Computed values

Within HSE06, interstitial O near the interface of amorphous Al2O3 on bixbyite In2O3(001) (0.0 Å into the amorphous Al2O3 from interface 2, bonded to 1 Al + 1 In + 1 O at charge +2, bonded to 4 In at charge -2) (remark: one site in one model; not converged with the cell's size; this method missed its lab check) is found to have a transition level above valence band of bixbyite In2O3 (+2/0) of 1.35 eV, a transition level below conduction band of bixbyite In2O3 (+2/0) of 1.25 eV, a transition level above valence band of amorphous Al2O3 (+2/0) of 0.89 eV and a transition level below conduction band of amorphous Al2O3 (+2/0) of 4.55 eV.